hydroxyl-covered (0001) face of alpha-Al2O3 bearing 15.3 bridged OH groups per square nanometre, Pt atom (in a molecule with no bond to the surface; bonded to 8 C) of intact adsorbed Pt(MeCp)Me3, surface coverage 0.73 nm⁻²; r2SCAN ΔSCF on r2SCAN+rVV10 geometries (remark: not checked against measurements; less sure for a transition metal in a compound); core-level Pt 4f7/2 binding-energy shift (relative to Pt bonded to 8 C in gaseous Pt(MeCp)Me3): -0.72 eV; initial-state part of the Pt 4f7/2 shift (relative to Pt bonded to 8 C in gaseous Pt(MeCp)Me3): 0.00 eV; final-state (screening) part of the Pt 4f7/2 shift (relative to Pt bonded to 8 C in gaseous Pt(MeCp)Me3): -0.72 eV
surface-hydroxylated m-ZrO2(-111) (4.5 OH_br/nm²), Pt atom (bonded to 8 C) of intact adsorbed Pt(MeCp)Me3, surface coverage 0.75 nm⁻²; r2SCAN ΔSCF on r2SCAN+rVV10 geometries (remark: not checked against measurements; less sure for a transition metal in a compound); core-level Pt 4f7/2 binding-energy shift (relative to Pt bonded to 8 C in gaseous Pt(MeCp)Me3): -0.62 eV; initial-state part of the Pt 4f7/2 shift (relative to Pt bonded to 8 C in gaseous Pt(MeCp)Me3): 0.26 eV; final-state (screening) part of the Pt 4f7/2 shift (relative to Pt bonded to 8 C in gaseous Pt(MeCp)Me3): -0.88 eV
pristine GaAs(110), Pt atom (bonded to 4 C, and to As of the surface) of intact adsorbed Pt(MeCp)Me3, surface coverage 0.74 nm⁻²; r2SCAN ΔSCF on r2SCAN+rVV10 geometries (remark: not checked against measurements; partly dissociated, with a bond stretched by over 18%; less sure for a transition metal in a compound); core-level Pt 4f7/2 binding-energy shift (relative to Pt bonded to 8 C in gaseous Pt(MeCp)Me3): -0.65 eV; initial-state part of the Pt 4f7/2 shift (relative to Pt bonded to 8 C in gaseous Pt(MeCp)Me3): 0.89 eV; final-state (screening) part of the Pt 4f7/2 shift (relative to Pt bonded to 8 C in gaseous Pt(MeCp)Me3): -1.54 eV